Calculated properties

rSCAN gives Pb2FeTaO6 [Pmm2] (remark: not the ground state; doubtful: it includes the strain energy of another functional's geometry) a formation energy of -2.08 eV/atom. SevenNet-0 (machine-learned potential) gives HfGeO4 [I41/a] (+2.25% uniaxial deformation along [110]) an energy relative to the unstrained cell of 3.597 meV/atom and a uniaxial stress, positive in tension of 4.852 GPa. DFT-PBEsol gives W2MoSi6 [C222] (-3% biaxial strain in the (010) plane) an energy relative to the unstrained cell of 42.28 meV/atom and a mean in-plane stress, positive in tension of -17.58 GPa. PBE+D3(BJ) predicts that MgSnO2 [Imma] has a theoretical smallest direct gap of 1.760 eV. PBE+D3(BJ) gives B2NP [P-6m2] a hole mass (harmonic mean over directions) of 0.114 m_e, a shear modulus (Hill average) of 46.20 GPa, a Young's modulus (Hill average) of 118.8 GPa, an elastic constant C11 of 446.9 GPa and an elastic constant C12 of 231.8 GPa. DFT-r2SCAN gives YCd3 [Fm-3m] a lowest optical phonon at the zone centre (negative if imaginary) of 95.18 cm⁻¹. DFT (LDA) gives Cs2Tl2I3Cl3 [R3m] (biaxially strained by -0.5% in the (0001) plane) a hole mass (harmonic mean over directions) of 0.648 m_e. DFT (LDA) gives A15 Cr3Ge a density of states within about 0.2 eV of the Fermi level of 0.740 states/eV per atom. optB86b-vdW predicts that Th3Au4 [R-3] has a density of states within about 0.4 eV of the Fermi level of 0.985 states/eV per atom. r2SCAN+rVV10 predicts that WO3 [P4/nmm] (+2.25% uniaxial strain along [001], other dimensions held) (remark: doubtful) has a hole mass (harmonic mean over directions) of 1.646 m_e. DFT-r2SCAN predicts that Mg4Zn3O7 [R-3m] (+3% uniaxial deformation along [1-100]) has a theoretical smallest direct gap of 2.493 eV. PET-OMAD-S+D3(BJ) (machine-learned potential) gives BiSb3Te6 [R3m] a volume of 30.1 Å³/atom. DFT-PBE predicts that ordered Mg0.5Zn0.5O [R-3m] has an energy relative to the Cm structure of 41.20 meV/atom. DFT-PBE gives MgCdZn2O4 [Pm] a formation energy of -1.62 eV/atom. DFT-PBEsol predicts that Hf3Ge2 [P4/mbm] (-3% biaxial strain in the (110) plane) has a volume of 17.7 Å³/atom. DFT-PBE predicts that t-HfO2 (biaxially strained by -3% in the (001) plane) has a strain normal to the (001) plane of 1.546 %.